Compound & Symmetry & Case & Method & Remark & Result \\
\hline
VRu2Si & P4/mmm & Cr dopant on a vanadium site (Cr_{V}), 1 in 8 & HISS & doubtful & electronic DOS in a window of about ±0.4 eV centered on the Fermi energy 0.156 states/eV per atom; total magnetization of the cell 9.019 μ_B \\
B2 IrAl & Pm-3m & - & AM05 & - & electronic DOS in a window of about ±0.4 eV centered on the Fermi energy 0.362 states/eV per atom \\
PtPd4Bi & C2/m & Sn dopant on a Bi site (Sn_{Bi}), 1 in 6 & SOGGA & - & electronic DOS in a window of about ±0.4 eV centered on the Fermi energy 0.834 states/eV per atom \\
Y2Ni4AuAs3 & P-4m2 & neutral Y vacancy defect (v_{Y}), 30-atom cell & BEEF-vdW & - & electronic DOS in a window of about ±0.4 eV centered on the Fermi energy 0.625 states/eV per atom \\